Calculated properties

Calculations on LiSbPo2 (C2/c) with r2SCAN+rVV10 yield a ρλ product along the least favorable axis of 199 ×10⁻¹⁶ Ω m².
With r2SCAN meta-GGA, we obtain for La2RuAg (Amm2) a ρλ product along the least favorable axis of 21.2 ×10⁻¹⁶ Ω m².